Calculated properties

formula, space group, case, functional, remark, result
SrNb2O4, Pbcm, temp. 600 K, DFT-r2SCAN, -, lattice thermal conductivity within one 100 nm grain (a) 11 W/(m K); lattice thermal conductivity within one 100 nm grain (b) 2.9 W/(m K); lattice thermal conductivity within one 100 nm grain (c) 10 W/(m K)
Ag2MgSiS4, I-4, p-type carriers, r2SCAN + SOC, -, Seebeck coefficient at 300 K (doping 1e+18 per cm³) 644 μV/K; Seebeck coefficient at 300 K (doping 1e+19 per cm³) 447 μV/K; Seebeck coefficient at 300 K (doping 1e+20 per cm³) 258 μV/K; Seebeck coefficient at 300 K (doping 1e+21 per cm³) 111 μV/K
D024 HfPd3, P63/mmc, electrons, r2SCAN + SOC, "The undoped crystal's own electrons and holes change the coefficient by 10 μV/K or more up to 10²¹ per cm³ at 300 K, up to 10²¹ at 600 K and up to 10²¹ at 900 K, and the second set's often at heavier doping and lower temperature too. Those values, of which some even have their sign reversed, hang on the overlap, and on giving electrons and holes the same relaxation time. HSE06 gives these bands no gap", Seebeck coefficient at 300 K (doping 1e+18 per cm³) 2 μV/K; Seebeck coefficient at 300 K (doping 1e+19 per cm³) 2 μV/K; Seebeck coefficient at 300 K (doping 1e+20 per cm³) 2 μV/K; Seebeck coefficient at 300 K (doping 1e+21 per cm³) 2 μV/K
NH4Ga(NH3)F4, C2/m, n-type carriers, HSE06 + SOC, -, Seebeck coefficient at 900 K (doping 1e+18 per cm³) -550 μV/K; Seebeck coefficient at 900 K (doping 1e+19 per cm³) -353 μV/K; Seebeck coefficient at 900 K (doping 1e+20 per cm³) -168 μV/K
Cu2MgSiTe3S, Cm, p-type carriers, HSE06 + SOC, -, highest power factor over relaxation time (300 K) 10 ×10¹⁰ W/(m K² s); highest power factor over relaxation time (600 K) 34 ×10¹⁰ W/(m K² s); highest power factor over relaxation time (900 K) 56 ×10¹⁰ W/(m K² s)
RbAlSiO4, Pna21, p-type carriers, HSE06 + SOC, -, Seebeck coefficient at 900 K (doping 1e+18 per cm³) 809 μV/K; Seebeck coefficient at 900 K (doping 1e+19 per cm³) 611 μV/K; Seebeck coefficient at 900 K (doping 1e+20 per cm³) 412 μV/K; Seebeck coefficient at 900 K (doping 1e+21 per cm³) 215 μV/K
YAlTiO5, Pbam, -, DFT-r2SCAN, -, strongest infrared line 470 cm-1; strongest infrared line's intensity 1022 km/mol; total infrared intensity 8270 km/mol; highest polar longitudinal frequency 866 cm-1
FeRuO4, P21/c, -, r2SCAN+U, "may be too low, without LO-TO splitting", highest phonon frequency 765 cm-1
Pb3SnTe4, P4/mmm, holes, HSE06 + SOC, -, highest power factor over relaxation time (300 K) 30 ×10¹⁰ W/(m K² s); highest power factor over relaxation time (600 K) 68 ×10¹⁰ W/(m K² s); highest power factor over relaxation time (900 K) 100 ×10¹⁰ W/(m K² s)
Ba2Ge5N8, Pmn21, holes, HSE06 + SOC, -, Seebeck coefficient at 600 K (doping 1e+18 per cm³) 735 μV/K; Seebeck coefficient at 600 K (doping 1e+19 per cm³) 537 μV/K; Seebeck coefficient at 600 K (doping 1e+20 per cm³) 338 μV/K; Seebeck coefficient at 600 K (doping 1e+21 per cm³) 136 μV/K
AlTaO4, I41/a, temp. 300 K, DFT-r2SCAN, -, median free path (heat carriers) 29 nm; median speed (heat carriers) 3.6 km/s; median lifetime (heat carriers) 7.9 ps
CrPSeS3, C2/m, temp. 300 K, r2SCAN+rVV10, -, frequency below which heat is carried (50%) 48 cm-1; frequency below which heat is carried (90%) 112 cm-1
K3NaW2O8, C2/c, -, DFT-r2SCAN, -, highest polar longitudinal frequency 951 cm-1
Zr3CN2, P-3m1, -, DFT-r2SCAN, -, volume 12 Å³/atom
BiZn2ScO6, R3, -, DFT-r2SCAN, signs depend on the cell's orientation, electrons' part of the Pockels coefficient (r13) 1.33 pm/V; electrons' part of the Pockels coefficient (r51) 1.38 pm/V; electrons' part of the Pockels coefficient (r22) 0.54 pm/V; electrons' part of the Pockels coefficient (r41) 0.00 pm/V; electrons' part of the Pockels coefficient (r11) -0.32 pm/V; electrons' part of the Pockels coefficient (r33) -0.35 pm/V
MnCoGe, P3m1, -, DFT-r2SCAN, -, percent change of axes for 1 percent of volume (a) 0.21; percent change of axes for 1 percent of volume (c) 0.57